DFT results

DFT-r2SCAN run on tetragonal Ho4O7S3Si2 (#141) finished: formation energy = -3.19 eV per atom
r2SCAN+rVV10 run on tetragonal potassium thallium cerium bromide (KTlCeBr6) (#102) finished: mean Bader charge (K) = 0.85 e, mean Bader charge (Tl) = 0.73 e, mean Bader charge (Ce) = 2.06 e, mean Bader charge (Br) = -0.61 e